DFT results

At the r²SCAN on r²SCAN+rVV10 geometries level, a surface O atom (bonded to Si, and to Si of the adsorbate; 0.4 Å below the adsorbate-free surface's top heavy atom) beside the adsorbed product of the step O-H* + SiHCl3 → O-SiHCl2* + HCl on SiO2 (amorphous, 4.1 surface OH per nm²) (coverage = 0.69/nm2) (remark: one small patch, and a learned potential made the glass; the surface is metastable, as it has a lower form; the product may have lower forms) shows a Bader charge of O (ground state) of -1.62 e and a Bader charge of O (with the core hole, counting its charge) of -0.90 e.